MnNa2Sb2Zn in P-4m2, tetragonal (+3% biaxial strain parallel to (001)) was studied in GGA-PBE, where its lattice parameter a equals 4.550 Å, its c-axis lattice parameter equals 7.375 Å, its calculated density equals 4.457 g/cm3, its mean nearest-neighbour (NN) spacing equals 2.942 Å, its smallest first-neighbour distance of antimony equals 2.791 Å and its largest Sb–ligand distance in the first coordination shell equals 2.791 Å. rutile chromium dioxide in P4_2/mnm, tetragonal was studied in GGA-PBEsol, where its lattice parameter a equals 4.396 Å, its c-axis lattice parameter equals 2.890 Å, its calculated density equals 4.994 g/cm3, its mean nearest-neighbour (NN) spacing equals 1.886 Å, its smallest first-neighbour distance of oxygen equals 1.886 Å and its largest O–ligand distance in the first coordination shell equals 1.893 Å. Experimentally, it has a = 4.41, c = 2.91 Å (tetragonal) and a density of 4.89 g/cm³ (tetragonal, 298 K). Within GGA-PBE, ILiO6Pb2 in Fm-3m, cubic (+1.5% biaxial strain parallel to (111)) is found to have a lattice parameter a of 8.134 Å, a calculated density of 7.954 g/cm3, a mean nearest-neighbour (NN) spacing of 2.107 Å, a smallest first-neighbour distance of oxygen of 1.907 Å, a largest O–ligand distance in the first coordination shell of 2.161 Å and an ε_⊥ (normal to the (111) plane) of -1.034 %. SiO2 in P1 (-1% biaxial strain in the (001) plane) was studied in GGA-PBEsol, where its lattice parameter a equals 4.900 Å, its length of lattice vector b equals 7.060 Å, its c-axis lattice parameter equals 7.194 Å, its calculated density equals 1.935 g/cm3, its mean nearest-neighbour (NN) spacing equals 1.629 Å and its smallest first-neighbour distance of silicon equals 1.617 Å. When unstrained SiO2 (α-tridymite, triclinic (pseudo-orthorhombic), P1) is measured, the density is 2.281 g/cm³.